Calculated properties

gas-phase dissociative ionization e⁻ + AlCl2(StBu) → AlCl(StBu) + Cl⁺ + 2 e⁻ | r2SCAN-D4//ωB97X-D3(BJ) (remark: not checked against measurements) | thermochemical threshold E_th(0 K): 17.92 eV
electron-attachment-induced fragmentation of vapor-phase LaCl2 into LaCl⁻ and neutral Cl | PBE0-D3(BJ)//ωB97X-D3(BJ) (remark: not checked against measurements) | thermochemical threshold E_th(0 K): 4.25 eV
gas-phase electron-impact dissociative ionization MoS + e⁻ → Mo⁺ + S + 2e⁻ | B2GP-PLYP-D3(BJ)//ωB97X-D3(BJ) (remark: not checked against measurements) | thermochemical threshold E_th(0 K): 10.74 eV
gas-phase ion-pair dissociation e⁻ + NbO2(OH) → NbO(OH)⁺ + O⁻ + e⁻ | r2SCAN-D4//ωB97X-D3(BJ) (remark: not checked against measurements) | thermochemical threshold E_th(0 K): 12.68 eV